fluorite-type ScH2 (Fm-3m) / linear response in r2SCAN / electron-phonon coupling λ 0.31